{"compound": "La6Sn3O2", "space_group": "I4/mmm", "method": "PBEsol", "average DOS within approximately ±0.4 eV of the Fermi level [states/eV per atom]": 0.574, "shear modulus (VRH average) [GPa]": 30.33, "Young's modulus E in the Hill approximation [GPa]": 78.52, "c11 [GPa]": 98.64, "c12 [GPa]": 51.41, "c13 [GPa]": 38.81}
{"compound": "orthorhombic LuAgCuZn₃", "space_group": "Amm2", "method": "r2SCAN", "average DOS within approximately ±0.4 eV of the Fermi level [states/eV per atom]": 0.390, "ω_max(Γ) of the simulation cell [cm⁻¹]": 265.3}